Computed values

Formula; Case; Theory; Remark; Result
clean (110) facet of W; "reaction HfCp2Cl2 → C10H9Cl2Hf* + H* (by C-H scission; HfCp2Cl2 = dichlorobis(cyclopentadienyl)hafnium) at a full inhibitor layer of aniline (bound by aniline → C6H6N* + ½ H2; 2.7 per nm²), 10 Pa gas pressure, 1.48 nm² cell"; transition-state theory on optB88-vdW//r2SCAN+rVV10; "not checked against measurements; with estimated vibrations"; "Arrhenius activation energy of the reaction from the adsorbed state at 250 °C 1.76 eV; log10 of the surface reaction rate constant relative to the adsorbed state, k in s⁻¹, T = 250 °C -5.0; log10 of the reverse rate constant in s⁻¹ at 250 °C 1.3; log10 of the reaction probability at 250 °C -13.9"
amorphous Al2O3 with 7.2 OH per nm²; "reaction [C8H19O3P]* + Mo(CO)6 → [C8H19O3P]Mo(CO)5* + CO at a full inhibitor layer of octylphosphonic acid (bound by OctPO3H2 → OctPO3H2*; 4.5 per nm²), 1.11 nm² cell, gas at 10 Pa"; transition-state theory on r2SCAN+rVV10; "not checked against measurements; from a constrained structure, not a true saddle; one patch of a glass that a learned potential made; the reference layer relaxed to a lower form; the slab has a lower form; with estimated vibrations"; "Arrhenius activation energy of the reaction from the adsorbed state at 250 °C 4.97 eV; log10(A / s⁻¹) for the reaction from the adsorbed state at 250 °C 12.3; log10 of the surface reaction rate constant relative to the adsorbed state, k in s⁻¹, T = 250 °C -35.6; log10 of the reaction probability at 250 °C -48.1"
clean (0001) facet of Ru; "reaction CoCp2 → C10H9Co* + H* (by C-H scission; CoCp2 = bis(cyclopentadienyl)cobalt) at a full inhibitor layer of butanethiol (bound by BuSH → C4H9S* + ½ H2; 5.7 per nm²), 10 Pa gas pressure, 1.57 nm² cell"; transition-state theory on optB88-vdW//r2SCAN+rVV10; "not checked against measurements; a structure isn't fully relaxed; from a constrained structure, not a true saddle; the inhibitors move aside, over an unknown barrier; with estimated vibrations"; "Arrhenius activation energy of the reaction from the adsorbed state at 250 °C 5.11 eV; log10 of the surface reaction rate constant relative to the adsorbed state, k in s⁻¹, T = 250 °C -37.5; log10 of the reaction probability at 250 °C -47.9"
bare Co(0001); "reaction Ru(EtCp)2 → C14H17Ru* + H* (by C-H scission; Ru(EtCp)2 = bis(ethylcyclopentadienyl)ruthenium) at a full inhibitor layer of acetic acid (bound by AcOH → C2H3O2* + ½ H2; 6.8 per nm²), less one molecule per cell,, 1.47 nm² cell, gas at 10 Pa"; transition-state theory on r2SCAN+rVV10; "not checked against measurements; with estimated vibrations"; "Arrhenius activation energy of the reaction from the adsorbed state at 250 °C 1.27 eV; log10 of the surface reaction rate constant relative to the adsorbed state, k in s⁻¹, T = 250 °C 0.8"
OH-terminated amorphous SiO2 (4.1 OH nm⁻²); "reaction O-H* + Mo(MeCp)(CO)2(NO) → O-Mo(CO)2(NO)* + MeCpH (Mo(MeCp)(CO)2(NO) = dicarbonyl(methylcyclopentadienyl)(nitrosyl)molybdenum) at a full inhibitor layer of bis(dimethylamino)dimethylsilane (bound by SiMe2(NMe2)2 + H* → SiC4H12N* + C2H7N; 2.1 per nm²), less one molecule per cell,, 10 Pa gas pressure, 1.45 nm² cell"; transition-state theory on optB88-vdW//r2SCAN+rVV10; "not checked against measurements; a higher saddle may lie on the way; an unconfirmed saddle; one patch of a glass that a learned potential made; the reference layer relaxed to a lower form; the slab has a lower form; with estimated vibrations"; "Arrhenius activation energy of the reaction from the adsorbed state at 250 °C 1.70 eV; log10 of the surface reaction rate constant relative to the adsorbed state, k in s⁻¹, T = 250 °C -4.5; log10 of the reverse rate constant in s⁻¹ at 250 °C 3.0; log10 of the reaction probability at 250 °C -13.7"
O-terminated TiN(111) (a complete O layer on the sites of the next N layer, H on a third of the O) carrying the product of O-H* + MoF6 → O-MoF5* + HF; reaction MoF5* + H2 → MoHF4* + HF, 10 Pa gas pressure, 0.93 nm² cell; transition-state theory on rev-vdW-DF2//r2SCAN+rVV10; not checked against measurements; "Arrhenius activation energy of the reaction from the adsorbed state at 250 °C 1.52 eV; log10 of the surface reaction rate constant relative to the adsorbed state, k in s⁻¹, T = 250 °C -5.0; log10 of the reverse rate constant in s⁻¹ at 250 °C 7.3; log10 of the reaction probability at 250 °C -17.3"
bare Mo(110); "reaction MoO2Cl2 → MoO2Cl2* (between the inhibitors) at a full inhibitor layer of octylphosphonic acid (bound by OctPO3H2 → PC8H18O3* + ½ H2; 5.9 per nm²), less one molecule per cell,, 1.54 nm² cell, gas at 10 Pa"; transition-state theory on r2SCAN+rVV10; "not checked against measurements; from a constrained structure, not a true saddle; the reference layer relaxed to a lower form; the top may be a constrained point on the way into the layer; with estimated vibrations"; "Arrhenius activation energy of the reaction from the adsorbed state at 400 °C 1.01 eV; log10(A / s⁻¹) for the reaction from the adsorbed state at 400 °C 11.8; log10 of the surface reaction rate constant relative to the adsorbed state, k in s⁻¹, T = 400 °C 4.3; log10 of the reaction probability at 400 °C -6.7"
NiSi(010) (bare, space group Pnma, shortest axis b); reaction Hf(NEtMe)4 → HfC9H24N3* + C3H8N* (Hf(NEtMe)4 = tetrakis(ethylmethylamido)hafnium), 10 Pa gas pressure, 2.26 nm² cell; transition-state theory on optB88-vdW//r2SCAN+rVV10; "r2SCAN+rVV10 missed its lab check on sticking probabilities; the slab has a lower form"; "Arrhenius activation energy of the reaction from the adsorbed state at 250 °C 0.13 eV; log10 of the surface reaction rate constant relative to the adsorbed state, k in s⁻¹, T = 250 °C 12.0; log10 of the reverse rate constant in s⁻¹ at 250 °C 7.3; log10 of the reaction probability at 250 °C 0.0"
β-Si3N4(0001) with 6.0 OH and 6.0 NH per nm², carrying the product of O-H* + RuCp2 → O-Ru(C5H5)* + CpH; reaction Ru(C5H5)* + H2 → RuH(C5H5)* + H* (with that H on an atom that held the fragment), 10 Pa gas pressure, 1.50 nm² cell; transition-state theory on ωB97M-V//r2SCAN+rVV10; "not checked against measurements; a higher saddle may lie on the way; an unconfirmed saddle; from a constrained structure, not a true saddle; the slab has a lower form"; "Arrhenius activation energy of the reaction from the adsorbed state at 250 °C 0.95 eV; log10 of the surface reaction rate constant relative to the adsorbed state, k in s⁻¹, T = 250 °C 3.6; log10 of the reverse rate constant in s⁻¹ at 250 °C 7.8; log10 of the forward rate per site in s⁻¹ at 250 °C, ignoring the reverse reaction -2.0"
4H-SiC(0001), with one OH on each top Si atom; reaction O-H* + Ru(PhEt)(Et-chd) → O-Ru(PhEt)(Et-chd·H)* (Ru(PhEt)(Et-chd) = (1-ethyl-1,4-cyclohexadiene)(ethylbenzene)ruthenium), 0.98 nm² cell, gas at 10 Pa; transition-state theory on HSE06-D3(BJ)//r2SCAN+rVV10; "r2SCAN+rVV10 missed its lab check on sticking probabilities; a lower path may exist; crowded by its periodic images; on the hexagonally stacked one of this polytype's two terraces"; "Arrhenius activation energy of the reaction from the adsorbed state at 250 °C 2.00 eV; log10 of the surface reaction rate constant relative to the adsorbed state, k in s⁻¹, T = 250 °C -6.4; log10 of the reverse rate constant in s⁻¹ at 250 °C 8.2; log10 of the forward rate per site in s⁻¹ at 250 °C, ignoring the reverse reaction -12.5"
bare Cu(111); "reaction HfCl4 → HfCl3* + Cl* at a full inhibitor layer of butanoic acid (bound by nPrCOOH → C4H7O2* + ½ H2; 6.1 per nm²), less one molecule per cell,, 1.48 nm² cell, gas at 10 Pa"; transition-state theory on r2SCAN+rVV10; "not checked against measurements; from a constrained structure, not a true saddle; the inhibitors move aside, over an unknown barrier; the top may be a constrained point on the way into the layer; with estimated vibrations"; "Arrhenius activation energy of the reaction from the adsorbed state at 250 °C 0.56 eV; log10(A / s⁻¹) for the reaction from the adsorbed state at 250 °C 12.1; log10 of the surface reaction rate constant relative to the adsorbed state, k in s⁻¹, T = 250 °C 6.7; log10 of the reverse rate constant in s⁻¹ at 250 °C -9.1; log10 of the reaction probability at 250 °C -7.5"
amorphous Ta2O5 slab with a surface OH density of 4.7 nm⁻² after a single ligand exchange between (NtBu)2(NMe2)2Mo and O-H* giving O-Mo(NtBu)2(NMe2)* and Me2NH; reaction Mo(NtBu)2(NMe2)* + H2 → MoH(NtBu)2* + HNMe2, 10 Pa gas pressure, 1.27 nm² cell; transition-state theory on HSE06-D3(BJ)//r2SCAN+rVV10; "not checked against measurements; one patch of a glass that a learned potential made; the reference surface relaxed to a lower form; the slab has a lower form"; "Arrhenius activation energy of the reaction from the adsorbed state at 250 °C 1.07 eV; log10 of the surface reaction rate constant relative to the adsorbed state, k in s⁻¹, T = 250 °C -0.2; log10 of the reverse rate constant in s⁻¹ at 250 °C -0.1; Arrhenius desorption energy E_des of the gaseous product, T = 250 °C 1.15 eV; log10(k_des/s⁻¹) of the gaseous product at 250 °C 6.4; log10 of the reaction probability at 250 °C -13.1"
wurtzite CoO(0001) with 5.7 bridging OH per nm² (a model of cobalt's native oxide), carrying the product of Ru(dmbd)(CO)3 → Ru(dmbd)(CO)2* + CO; reaction Ru(dmbd)(CO)2* + H2 → Ru(dmbd)(CO)2(H2) (which leaves the surface), 10 Pa gas pressure, 1.40 nm² cell; transition-state theory on rev-vdW-DF2//r2SCAN+rVV10; "not checked against measurements; this method nearly closes the oxide's gap"; "Arrhenius activation energy of the reaction from the adsorbed state at 250 °C 1.03 eV; log10 of the surface reaction rate constant relative to the adsorbed state, k in s⁻¹, T = 250 °C 1.6; log10 of the reaction probability at 250 °C -11.7"
amorphous MoO3 with 4.1 OH/nm² (model of the native oxide on Mo); reaction Ru(cymene)(chd) → Ru(cymene)* + chd (Ru(cymene)(chd) = (1,3-cyclohexadiene)(p-cymene)ruthenium), 10 Pa gas pressure, 1.46 nm² cell; transition-state theory on HSE06-D3(BJ)//r2SCAN+rVV10; "r2SCAN+rVV10 missed its lab check on sticking probabilities; a lower path may exist; an upper limit; from a constrained structure, not a true saddle; its electronic state is in doubt; one patch of a glass that a learned potential made; with estimated vibrations"; "Arrhenius activation energy of the reaction from the adsorbed state at 250 °C 1.95 eV; log10 of the surface reaction rate constant relative to the adsorbed state, k in s⁻¹, T = 250 °C -6.1; log10 of the reaction probability at 250 °C -9.3"
aminated monoclinic HfO2(001), with 3.8 bridging NH2 and 3.8 bridging OH per nm²; reaction O-H* + MoCl5 → O-MoCl4* + HCl, 1.06 nm² cell, gas at 10 Pa; transition-state theory on rev-vdW-DF2//r2SCAN+rVV10; "this method missed its lab check on sticking probabilities; the adsorbed molecule has a nearly broken bond; the slab has a lower form; with estimated vibrations"; "Arrhenius activation energy of the reaction from the adsorbed state at 250 °C 0.55 eV; log10 of the surface reaction rate constant relative to the adsorbed state, k in s⁻¹, T = 250 °C 8.3"
GaN(0001), with OH on three in four of the top Ga atoms and H2O on the rest; reaction Mo(CO)6 → Mo(CO)5* + CO, 1.05 nm² cell, gas at 10 Pa; transition-state theory on r2SCAN+rVV10; "this method missed its lab check on sticking probabilities; the polar slab has an unscreened field; the slab has a lower form"; "Arrhenius activation energy of the reaction from the adsorbed state at 250 °C 1.35 eV; log10(A / s⁻¹) for the reaction from the adsorbed state at 250 °C 12.7; log10 of the surface reaction rate constant relative to the adsorbed state, k in s⁻¹, T = 250 °C -0.3; log10 of the reverse rate constant in s⁻¹ at 250 °C 5.8; log10 of the reaction probability at 250 °C -13.7"
NH2- and H-passivated Si(100)-(2×1) with one of each on every dimer and the NH2 groups lined up on a single side of the row; "reaction [C4H9S]* + HfCl4 → Cl* + [C4H9S]HfCl3 at a full inhibitor layer of butanethiol (bound by BuSH + NH2* → C4H9S* + NH3; 3.4 per nm²), less one molecule per cell,, 10 Pa gas pressure, 1.18 nm² cell"; transition-state theory on optB88-vdW//r2SCAN+rVV10; "not checked against measurements; an unconfirmed saddle; with estimated vibrations"; "Arrhenius activation energy of the reaction from the adsorbed state at 250 °C 1.31 eV; log10 of the surface reaction rate constant relative to the adsorbed state, k in s⁻¹, T = 250 °C 0.5; log10 of the reverse rate constant in s⁻¹ at 250 °C 7.5; log10 of the reaction probability at 250 °C -5.2"